Simulation summary

AuBiPb₃S₅ (space group Cm, #8) by HSE06 with spin-orbit coupling => Rashba-like share of the spin pattern at the top of the valence band (HSE06 hybrid functional) 92 %